Computed values

NdCo2B2 in I4/mmm was studied in TM, where its D(E) averaged from about 0.2 eV below to about 0.2 eV above E_F equals 1.183 states/eV per atom, its spin polarization near E_F equals 66.07 % and its maximum local spin moment equals 2.989 μB. Within HSE03, Mg3La4Co2 in P2/m is found to have a D(E) averaged from about 0.2 eV below to about 0.2 eV above E_F of 0.849 states/eV per atom. a Ra2LuMoO6(110) slab in Fm-3m (d_slab = 8.9 Å) was studied in r²SCAN+D3(BJ), where its D(E) averaged from about 0.2 eV below to about 0.2 eV above E_F equals 0.493 states/eV per atom. Within vdW-DF, Zr2N in I4_1/amd is found to have a D(E) averaged from about 0.2 eV below to about 0.2 eV above E_F of 0.433 states/eV per atom.